Formula & Symmetry & System & Functional & Remark & Effective mass of electrons [m_e] \\
\hline
Y2InGaO6 & P-6m2 & -0.5% biaxial strain in the (10-10) plane & PBEsol & - & 0.38 \\
rhombohedral GaLuO3 & R-3, rhombohedral & - & PBEsol & - & 0.32 \\
monoclinic Sc3InAlN5 & Cm, monoclinic & +3.6% (100) biaxial strain, out-of-plane dimension fixed & r²SCAN & - & 0.50 \\
Sc4N3F3 & C2 & +1% uniaxial strain along [100] & PBEsol & - & 1.83 \\
tetragonal Pb2HfTiO6 & P4/mmm, tetragonal & - & PBE+rVV10L & doubtful & 0.75 \\
monoclinic InBAl2As4 & Pm, monoclinic & under uniaxial strain of -2.4% in the [100] direction & LDA & doubtful & 0.26 \\
orthorhombic NbPO5 & Pnma & +2% uniaxial strain along [100] & PBEsol & doubtful & 0.80 \\
cubic BaZrO3 & Pm-3m & -2.4% uniaxial strain along [110] & vdW-DF-cx & - & 0.47 \\